First-principles data

## CaLa₂Se₄ in I4̄2d, tetragonal
derived from HSE06, and from the study of doping limits (r2SCAN, against HSE06's band edges) results
width of the Fermi-level window between the doping limits: 1.32 eV

## kesterite copper magnesium tin selenide
derived from HSE06, and from the study of doping limits (r2SCAN, against HSE06's band edges) results
width of the Fermi-level window between the doping limits: 0.47 eV

## RhAs₂ (rhodium diarsenide) in P2₁/c, monoclinic
derived from HSE06, and from the study of doping limits (r2SCAN, against HSE06's band edges) results
width of the Fermi-level window between the doping limits: 2.56 eV

## CuGaMg₂S₄ in Pmn2₁, orthorhombic
derived from HSE06, and from the study of doping limits (r2SCAN+rVV10, against HSE06's band edges) results
width of the Fermi-level window between the doping limits: 1.40 eV

## zinc-blende cadmium selenide in F4̄3m, cubic
derived from HSE06, and from the study of doping limits (r2SCAN+rVV10, against HSE06's band edges) results
width of the Fermi-level window between the doping limits: 2.59 eV

## chalcopyrite BeGeP₂
derived from HSE06, and from the study of doping limits (r2SCAN, against HSE06's band edges) results
width of the Fermi-level window between the doping limits: 1.97 eV

## CuGePS in R3m, rhombohedral
derived from HSE06, and from the study of doping limits (r2SCAN, against HSE06's band edges) results
width of the Fermi-level window between the doping limits: 1.60 eV

## B₂Cu₂SSe₃ in C2, monoclinic
derived from HSE06, and from the study of doping limits (r2SCAN, against HSE06's band edges) results
width of the Fermi-level window between the doping limits: 1.51 eV

## As₂Mg in I4₁22, tetragonal
derived from HSE06, and from the study of doping limits (r2SCAN, against HSE06's band edges) results
width of the Fermi-level window between the doping limits: 1.64 eV

## LiScS2 in R-3m
derived from HSE06, and from the study of doping limits (r2SCAN, against HSE06's band edges) results
width of the Fermi-level window between the doping limits: 2.28 eV

## ordered In₀.₂₅Al₀.₇₅Sb in P4̄3m, cubic
derived from HSE06, and from the study of doping limits (r2SCAN+rVV10, against HSE06's band edges) results
width of the Fermi-level window between the doping limits: 2.05 eV

## Cd₄S₂SeTe in I4̄2m, tetragonal
derived from HSE06, and from the study of doping limits (r2SCAN+rVV10, against HSE06's band edges) results
width of the Fermi-level window between the doping limits: 2.39 eV

## Ge₂KN₃ in Cmc2₁, orthorhombic
derived from HSE06+D3, and from the study of doping limits (r2SCAN, against HSE06's band edges) results
width of the Fermi-level window between the doping limits: 2.72 eV

## CuHgInTe₃ in C222₁, orthorhombic
derived from HSE06, and from the study of doping limits (r2SCAN+rVV10, against HSE06's band edges) results
width of the Fermi-level window between the doping limits: 0.49 eV

## O₆PdSr₄ in R3̄c, rhombohedral
derived from HSE06, and from the study of doping limits (r2SCAN, against HSE06's band edges) results
width of the Fermi-level window between the doping limits: 2.06 eV

## CdN₂Si in Pna2₁, orthorhombic
derived from HSE06, and from the study of doping limits (r2SCAN, against HSE06's band edges) results
width of the Fermi-level window between the doping limits: 2.58 eV

## Cu₆NbTaTe₈ in P4̄m2, tetragonal
derived from HSE06, and from the study of doping limits (r2SCAN, against HSE06's band edges) results
width of the Fermi-level window between the doping limits: 1.78 eV

## Li2ZnGeTe4 in I-4
derived from HSE06+D3, and from the study of doping limits (r2SCAN, against HSE06's band edges) results
width of the Fermi-level window between the doping limits: 0.68 eV

## AgCuHgSnTe₄ in I4̄, tetragonal
derived from HSE06, and from the study of doping limits (r2SCAN, against HSE06's band edges) results
width of the Fermi-level window between the doping limits: 0.43 eV

## As₂CuGa₃Te₂ in P4̄m2, tetragonal
derived from HSE06, and from the study of doping limits (r2SCAN, against HSE06's band edges) results
width of the Fermi-level window between the doping limits: 1.00 eV

## Nd4N2S3 in C2/m
derived from HSE06, and from the study of doping limits (r2SCAN, against HSE06's band edges) results
width of the Fermi-level window between the doping limits: 2.23 eV

## GaSbO₄ (gallium antimonate) in Cmmm, orthorhombic
derived from HSE06, and from the study of doping limits (r2SCAN, against HSE06's band edges) results
width of the Fermi-level window between the doping limits: 1.81 eV

## ordered GaAs₀.₂₅P₀.₇₅ in Amm2, orthorhombic
derived from HSE06, and from the study of doping limits (r2SCAN+rVV10, against HSE06's band edges) results
width of the Fermi-level window between the doping limits: 2.77 eV

## ordered Ba₀.₅Ca₀.₅Te in R3̄m, rhombohedral
derived from HSE06, and from the study of doping limits (r2SCAN+rVV10, against HSE06's band edges) results
width of the Fermi-level window between the doping limits: 3.87 eV